PBEsol predicts that In2AlGaTeSe3 (space group Cm) has an energy of formation of -0.46 eV/atom.